DFT results

* Li₂TlGaS₄ in I-4: evGW0@r²SCAN calculated direct gap Eg,dir 3.429 eV
* TiNiCuAl in F-43m: MS-B86bl density of states within about 0.2 eV of the Fermi energy 0.505 states/eV per atom, mean carrier speed at the Fermi energy 3.380 10⁵ m/s
* PtGeSi in P4/nmm: optB86b-vdW atomic volume 17.5 Å3/atom
* LaYCN2O2 in P3m1: r2SCAN meta-GGA calculated E_gap 4.26 eV
* La₄Pt₄SbP₃ in Imm2: MACE-MPA-0 (machine-learned potential) (remark: without LO-TO splitting) highest-frequency Γ mode without LO–TO splitting 324 cm⁻¹
* MgZn₂Cl₆ in C2/m: rVV10 electron effective mass m* 0.40 m_0
* LuO₃ in Cmcm, biaxially strained by -1% in the (001) plane: TM density of states within about 0.2 eV of the Fermi energy 1.065 states/eV per atom
* BaAuNiAs₂ in I-4m2: SevenNet-0 (machine-learned potential) (remark: doubtful: it relaxed to a cell whose proportions differ from the given one's by over 8%) atomic volume 22.5 Å3/atom
* RbTlIn₂Cl₄ in P2/m: r²SCAN+rVV10 atomic volume 32.6 Å3/atom
* ZrTaMo₂Ge₂ in P4mm: r2SCAN meta-GGA lowest zone-center optical phonon frequency (negative if imaginary) 89.20 cm⁻¹
* SiSSe in Ima2: SG4 calculated E_gap 2.44 eV
* Nb₄Ru in I4/m: DFT (PBEsol) (remark: without LO-TO splitting) highest-frequency Γ mode without LO–TO splitting 258 cm⁻¹